{"compound": "B4 zinc(II) oxide", "system": "diffusion of interstitial potassium, path: the lowest for long-range travel within one plane, charge +1", "method": "DFT (PBEsol)", "remark": "not checked against measurements", "activation barrier for hopping [eV]": 0.43}
{"compound": "Si-substituted InAs (F-43m, 3.7% Si occupancy on the As site, 6.6×10²⁰ cm⁻³)", "system": "periodic dopant array, charge state q = 0, cell fixed to the undoped r2SCAN+rVV10 lattice, no SOC", "method": "LAK on r2SCAN geometries", "remark": "the same calculation in HSE06 missed its lab check", "increase in the optical gap ΔE_g,opt (undoped host, rigid bands, equal hole density) [eV]": 0.382, "optical effective mass of the undoped host at the same hole concentration in the rigid-band approximation [mₑ]": 0.494, "unscreened plasma energy E_p for an equal density of holes in the frozen band structure of the undoped crystal [eV]": 1.35}
{"compound": "monoclinic hafnia", "system": "niobium atom occupying a hafnium lattice site, spin state with total moment 0 μB for defect charge +1 and 1 μB for defect charge 0", "method": "HSE06 hybrid DFT", "remark": "such energies were too low in their lab check", "vertical photoluminescence energy for electron capture at charge +1 [eV]": 1.03, "vertical photoionisation energy for electron release from charge state 0 [eV]": 2.88}
{"compound": "gas-phase reaction [Mo(OiPr)4]2 → 2 Mo(OiPr)4", "method": "a collision-limit estimate on r2SCAN-D4//PBE0-D3(BJ)", "remark": "not checked against measurements; a ground state's spin is unsure", "upper-limit estimate of log10(k_∞ / s⁻¹) at T = 200 °C": 3.8, "upper-limit estimate of log10(k_∞ / s⁻¹) at T = 300 °C": 7.1, "upper-limit estimate of log10(k_∞ / s⁻¹) at T = 400 °C": 9.4}
{"compound": "amorphous SiO2 with 4.1 OH per nm²", "system": "reaction BuNH2 → C4H10N* + H* (by N-H scission, opening one of the surface's Si-O bonds; BuNH2 = butylamine), 1.45 nm² cell, gas at 10 Pa", "method": "transition-state theory on ωB97M-V//r2SCAN+rVV10", "remark": "r2SCAN+rVV10 missed its lab check on sticking probabilities; one patch of a glass that a learned potential made; the product can fall back, so it assumes a further step that takes 1 s; the slab has a lower form; with estimated vibrations", "log10 of the site-normalized net reaction rate in s⁻¹ at 150 °C, with competing channels neglected": -7.3, "log10 of the site-normalized net reaction rate in s⁻¹ at 250 °C, with competing channels neglected": -8.4, "log10 of the site-normalized net reaction rate in s⁻¹ at 350 °C, with competing channels neglected": -9.4, "log10 of the site-normalized net reaction rate in s⁻¹ at 450 °C, with competing channels neglected": -10.1}
{"compound": "non-crystalline InGaZnO4", "system": "O atom (neighbours Ga at 1.84 Å (which has 4 O), Ga at 1.89 Å (3 O), Zn at 1.92 Å (5 O); 2.82 Å from the defect) at an O vacancy (charge +1; the missing O was bonded to 1 In and 3 Ga; nearest metals Ga at 2.0 Å, Ga at 2.3 Å, Ga at 2.4 Å, In at 2.5 Å and Ga at 3.7 Å)", "method": "HSE06 on r2SCAN geometries", "remark": "a learned potential made the glass; it may ionize in a larger cell; this form is never the stable one in HSE06", "integrated s spin density within the atom's PAW sphere [electrons]": 0.007, "p-projected spin density integrated over the atomic PAW sphere [electrons]": 0.036}
{"compound": "adsorbate-free buckled-dimer Si(100)-p(2×2) surface", "system": "one impact of a neutral 25 eV H atom, impact along the surface normal, target point offset 0.1 Å from the highest Si, lateral distances 0.10 Å to top Si and 1.82 Å to subsurface Si (1.4 Å deep), substrate temperature 0 K", "method": "RPBE molecular dynamics", "remark": "not checked against measurements; the pseudopotentials make the closest collision's repulsion too low; one trajectory, not a mean", "number of the slab's bonds left broken (between the atoms that remain, after relaxing)": 0.00, "number of new bonds in the slab (between the atoms that remain, after relaxing)": 0.00}
{"compound": "clean Pt(111) surface", "system": "reaction [C5H6O2]H* + Hf(NMe2)4 → [C5H6O2]Hf(NMe2)3* + HNMe2 (Hf(NMe2)4 = tetrakis(dimethylamido)hafnium) at a full inhibitor layer of acetylacetone (enol) (bound by Hacac → C5H7O2* + ½ H2; 2.4 per nm²), surface cell area 1.67 nm², p = 10 Pa", "method": "transition-state theory on r2SCAN+rVV10", "remark": "not checked against measurements; with estimated vibrations", "log10 of the site-normalized net reaction rate in s⁻¹ at 150 °C, with competing channels neglected": 3.4, "log10 of the site-normalized net reaction rate in s⁻¹ at 250 °C, with competing channels neglected": 1.6, "log10 of the site-normalized net reaction rate in s⁻¹ at 350 °C, with competing channels neglected": 0.4}
{"compound": "clean Mo(110) surface", "system": "reaction Hf(NMe2)4 → C8H23HfN4* + H* (by C-H scission; Hf(NMe2)4 = tetrakis(dimethylamido)hafnium) at a full inhibitor layer of (dimethylamino)trimethylsilane (bound by SiMe3(NMe2) → SiC5H14N* + ½ H2; 2.0 per nm²), less one molecule per cell,, 1.54 nm² of surface per supercell", "method": "r2SCAN+rVV10", "reacting C···H separation at the transition state [angstrom]": 1.42, "reacting H···Mo separation at the transition state [angstrom]": 1.85, "reacting C···Mo separation at the transition state [angstrom]": 2.44}
{"compound": "H2S adsorbed on GaN(0001), with H on three in four of the top Ga atoms", "system": "adsorbed without dissociation, 0.95/nm²", "method": "ωB97M-V//r2SCAN+rVV10", "remark": "not checked against measurements; the slab has an unscreened polarization field", "adsorption energy E_ads (negative = exothermic) [eV]": -1.24}
{"compound": "splitting of chemisorbed CHNH into adsorbed CNH and a hydrogen adatom on Si-terminated MoSi2(112) with the tetragonal structure", "method": "harmonic transition-state theory on r2SCAN+rVV10//rev-vdW-DF2", "remark": "the same calculation in rev-vdW-DF2 missed its lab check on barriers", "lg(k_fwd/s⁻¹) at 200 °C": 1.6, "lg(k_fwd/s⁻¹) at 300 °C": 3.6, "lg(k_fwd/s⁻¹) at 400 °C": 5.1, "log10 of the reverse rate constant in s⁻¹ at 300 °C, per site at unit coverages": 2.0}
{"compound": "amorphous oxide with a metal composition of In:Ga:Zn = 1:2:1", "system": "O atom (bonded to 2 Ga and 1 Zn at 1.83 to 1.90 Å), non-defective cell, melt-quench realization 4", "method": "r2SCAN with semicore states", "remark": "such values missed their lab check; a learned potential made the glass", "C_Q(¹⁷O) [MHz]": 5.58}